Computed values

compound & symmetry & theory & remark & ΔH$_{mix}$ relative to ScAs (Fm$\bar{3}$m) and ScP (Fm$\bar{3}$m) [meV atom⁻¹] \\
\hline
Sc2AsP & P4/mmm & r²SCAN & doubtful: it includes the strain energy of another functional's geometry & 10.89 \\